First-principles data

| compound | space group | system | functional | remark | formation enthalpy [eV] |
|---|---|---|---|---|---|
| InPt₅P | P4/mmm | neutral O interstitial (Oᵢ), 28-atom cell, from the pure elements | GGA-PBEsol | - | 1.6 |
| AuPd | R3̄m | neutral H interstitial (Hᵢ), 32-atom cell, Au-rich | GGA-PBE | doubtful: it includes the strain energy of another functional's geometry | 0.0 |
| tetragonal double perovskite GaSr₂SbO₆ | - | neutral vacant Sb site (Va_Sb), 40-atom cell, from the pure elements | RPBE | doubtful: it includes the strain energy of another functional's geometry | 10.8 |
| Mo₂W₂GeSi₇ | Pm | neutral Ge on the Mo site (Ge_Mo) (site 2 of 2), 24-atom cell, from the pure elements | GGA-PBEsol | - | 5.5 |
| SnGe₅N₈ | Pm | neutral Sn interstitial (Snᵢ), 28-atom cell, from the pure elements | r²SCAN | - | 3.5 |
| Ru₃WO₈ | Pmmm | neutral vacant Ru site (Va_Ru) (site 1 of 3), 24-atom cell, from the pure elements | optB86b-vdW | doubtful: it includes the strain energy of another functional's geometry | 3.0 |
| Ge₅C | P1̄ | neutral vacant C site (Va_C), 24-atom cell, Ge-rich | r²SCAN | doubtful: it includes the strain energy of another functional's geometry | 1.7 |
| Al₂In₂BAs₅ | P1 | neutral vacant In site (Va_In) (site 2 of 2), 30-atom cell, from the pure elements | optB88-vdW | doubtful: it includes the strain energy of another functional's geometry | 2.0 |
| Al₆Pt₆W | Cm | neutral vacant Al site (Va_Al) (site 1 of 4), 26-atom cell, from the pure elements | GGA-PBEsol | - | 1.9 |
| Pb₂Mg₂SSe₃ | P1 | neutral vacant S site (Va_S) (next to 2 Mg and 4 Pb), 32-atom cell, from the pure elements | r²SCAN | - | 2.8 |
| Rb₃Cs₃Cl₃IBr₂ | Cmm2 | neutral vacant Cs site (Va_Cs) (next to 2 Br, 4 Cl, 4 Cs, 2 I and 2 Rb), 36-atom cell, from the pure elements | r²SCAN | doubtful: it includes the strain energy of another functional's geometry | 4.4 |
| Al₃Ga₃N₅P | P3m1 | neutral P on the N site (P_N) (site 1 of 5), 36-atom cell, from the pure elements | GGA-PBEsol | - | 2.8 |